Compound	Symmetry	Functional	Result	experiment
rock-salt CaO	-	r2SCAN+rVV10	conduction-band density of states effective mass 1.32 mₑ; hole density-of-states effective mass 3.41 mₑ; minimum energy separation to the next conduction band for states near the CBM 4.54 eV; effective electron mass m_n* in the direction of lowest mass 0.57 mₑ; electron effective mass in the heaviest direction 0.57 mₑ; absolute CBM offset between spin channels 0.00 eV	CaO (phase not stated): electron mass 0.68 m_e (700 to 800 K, polaron, Hall mobility)
pyrophanite (TiMnO3)	R-3, rhombohedral	r2SCAN+U, without spin-orbit coupling, at 300 K	conduction-band density of states effective mass 14.47 mₑ; hole density-of-states effective mass 16.27 mₑ	-
LuGaO3	P63cm	r2SCAN+rVV10	conduction-band density of states effective mass 0.37 mₑ; hole density-of-states effective mass 15.38 mₑ; minimum energy separation to the next conduction band for states near the CBM 1.08 eV; effective electron mass m_n* in the direction of lowest mass 0.36 mₑ; electron effective mass in the heaviest direction 0.40 mₑ; absolute CBM offset between spin channels 0.00 eV	-
ZnMg2S3	Fdd2, orthorhombic	r2SCAN	conduction-band density of states effective mass 0.26 mₑ; hole density-of-states effective mass 3.90 mₑ; minimum energy separation to the next conduction band for states near the CBM 0.40 eV; effective electron mass m_n* in the direction of lowest mass 0.26 mₑ; electron effective mass in the heaviest direction 0.27 mₑ; absolute CBM offset between spin channels 0.00 eV	-
MgAg2SiS4	I-42m, tetragonal	r2SCAN	conduction-band density of states effective mass 0.26 mₑ; hole density-of-states effective mass 3.10 mₑ; minimum energy separation to the next conduction band for states near the CBM 1.29 eV; effective electron mass m_n* in the direction of lowest mass 0.26 mₑ; electron effective mass in the heaviest direction 0.29 mₑ; absolute CBM offset between spin channels 0.00 eV	-
Ga4CaO7	C2/c, monoclinic	r2SCAN, without spin-orbit coupling, at 300 K	conduction-band density of states effective mass 0.37 mₑ; hole density-of-states effective mass 6.19 mₑ	-